Calculated properties

ordered ScOCl₀.₅I₀.₅ (P4mm) by DFT (PBEsol) -> directionally averaged hole effective mass (harmonic mean) 0.550 m_e
CaPbTe₂ (R3̄m) by rMS-RPBEl -> directionally averaged hole effective mass (harmonic mean) 0.322 m_e
BePbCd₂S₄ (I4̄2m) by DFT (PBEsol) -> directionally averaged hole effective mass (harmonic mean) 0.482 m_e, ω_max(Γ) of the simulation cell 498.7 cm-1
Hf₂ZrSeS₅ (Cm) by DFT (PBEsol) -> directionally averaged hole effective mass (harmonic mean) 0.539 m_e, Hill shear modulus 32.41 GPa, Hill-averaged Young's modulus 79.22 GPa, ω_max(Γ) of the simulation cell 387.9 cm-1, energy relative to the composition-weighted average of Hf₂ZrS₆ and Hf₂ZrSe₆ in their Cm forms 0.329 meV per atom, polycrystalline Poisson's ratio ν (Hill average) 0.222
LaInS₂ (P6₃/mmc) by r2SCAN meta-GGA -> directionally averaged hole effective mass (harmonic mean) 0.406 m_e
Na₃Ba₂CaP₂Sb (Amm2) by DFT (PBEsol) -> directionally averaged hole effective mass (harmonic mean) 0.387 m_e, Hill shear modulus 24.77 GPa, Hill-averaged Young's modulus 60.30 GPa, ω_max(Γ) of the simulation cell 219.1 cm-1, energy relative to the composition-weighted average of Na₃Ba₃P₂Sb and Na₃Ca₃P₂Sb in their P6̄2m forms 6.722 meV per atom, polycrystalline Poisson's ratio ν (Hill average) 0.217
ordered CsBa₀.₅Sr₀.₅F₃ (Fm3̄m) by DFT (PBEsol) (remark: doubtful) -> directionally averaged hole effective mass (harmonic mean) 1.380 m_e
Ta3VPt4Al4 (P-43m) by BEEF-vdW (remark: doubtful: the gap is so narrow that the bands may be inverted) -> directionally averaged hole effective mass (harmonic mean) 0.187 m_e
ordered Sc₀.₅Ga₀.₂₅Al₀.₂₅N (P3m1) by HSE06 hybrid DFT (remark: doubtful) -> directionally averaged hole effective mass (harmonic mean) 3.552 m_e
RbLi₂As (Fm3̄m) by DFT-LDA -> directionally averaged hole effective mass (harmonic mean) 0.237 m_e
MgInAlSe₄ (I4̄) by BLYP -> directionally averaged hole effective mass (harmonic mean) 1.637 m_e
ordered GaP₀.₄As₀.₄Sb₀.₂ (I4̄m2) by DFT-LDA -> directionally averaged hole effective mass (harmonic mean) 0.077 m_e